Computed values

MgCdGe₂As₄ (space group I4̄, no. 82), ε_[100] = +1%, uniaxial; HSE06; calculated band gap Eg: 0.99 eV